Calculated properties

Task: estimate the HSE06+D3(BJ) result for Pt2TiS6 (space group C2/m).
Answer: ΔE_f -0.83 eV per atom